Computed values

Task: estimate the DFT (r2SCAN) result for cubic FeGe.
Answer: G-modulus 66 GPa and E-modulus 164 GPa

Task: estimate the DFT (r2SCAN) result for NbCoO4 [No. 109].
Answer: G-modulus 111 GPa and E-modulus 288 GPa

Q: What does DFT (r2SCAN) give for AlGaCo [No. 62]?
A: The G-modulus is 69 GPa and the E-modulus is 172 GPa.

Task: estimate the DFT (r2SCAN) result for Ga2V2C [No. 194].
Answer: G-modulus 98 GPa and E-modulus 243 GPa

Q: What does DFT (r2SCAN) give for RbAgHfSeS2 [P21/m]?
A: The G-modulus is 19 GPa and the E-modulus is 48 GPa.

Q: What does DFT (r2SCAN) give for HfPt5Si [P4/mmm]?
A: The G-modulus is 94 GPa and the E-modulus is 249 GPa.

Q: What does DFT (r2SCAN) give for WTiO5 [No. 85]?
A: The G-modulus is 39 GPa and the E-modulus is 84 GPa.

Task: estimate the r2SCAN+U result for Cu3Ge2Nb2O12 [No. 201].
Answer: G-modulus 126 GPa and E-modulus 320 GPa